r²SCAN shifted to the HSE06 gap predicts that rhombohedral Na6IrO6 (R-3) has a calculated blueshift of the absorption onset from the bandgap of 0.05 eV, an energy at which direct absorption first reaches 10 per micrometre of 2.51 eV, an absorption coefficient at 589 nm from direct transitions of 0.00 per μm and an ideal solar cell efficiency for a 0.5 μm thick absorber with direct absorption only of 11.4 %.